Simulation summary

Crystal  Symmetry  System  Functional  Remark  Result
surface-hydroxylated α-Al2O3(0001) with bridge-bonded OH at an areal density of 15.3 nm⁻²  -  band of the O-H stretch of hydrogen-bonded OH bonded to two Al (the lower in wavenumber of 2 such; one mode per cell) at the reacting site before the step O-SiMe3* + AlMe3 → O-AlMe2* + SiMe4 (earlier: SiMe3(NMe2) binds at O-H and loses NMe2 as HNMe2), A_cell = 1.4 nm²  r2SCAN+rVV10  such values missed their lab check in r2SCAN+rVV10  harmonic wavenumber 3595 cm-1; harmonic wavenumber with D in place of H 2617 cm-1
zinc-blende GaAs  F-43m  C on As's site next to Te on As's site, charge 0, Cs symmetry, local vibrational mode: the 2nd highest of 3  r²SCAN  -  harmonic wavenumber 564 cm-1; harmonic wavenumber (64-site cell, one k-point) 574 cm-1; harmonic wavenumber (¹³C in place of ¹²C at the defect's C) 543 cm-1
α-cristobalite SiO2(101) with a single-silanol density of 4.9 nm⁻²  -  band of the bend of CH bonded to two C and Ru (the 7th highest in wavenumber of 8 such; one mode per cell) at the reacting site after the step Ru(chd)(CO)3 → Ru(chd)(CO)2* + CO (chd = 1,3-cyclohexadiene), A_cell = 1.6 nm²  rev-vdW-DF2  such values missed their lab check in r2SCAN+rVV10; the product may have lower forms  harmonic wavenumber 897 cm-1
m-HfO2(001), aminated, with bridging NH2 and bridging OH densities of 3.8 and 3.8 per nm² respectively  -  band of the bend of OH bonded to three Hf (mixed with the twist of NH2 bonded to two Hf; the lower in wavenumber of 2 such; one mode per cell) at the reacting site after the step N-H* + HfCl4 → N-HfCl3* + HCl, A_cell = 1.1 nm²  r2SCAN+rVV10  such values missed their lab check in r2SCAN+rVV10; the product may have lower forms  harmonic wavenumber 706 cm-1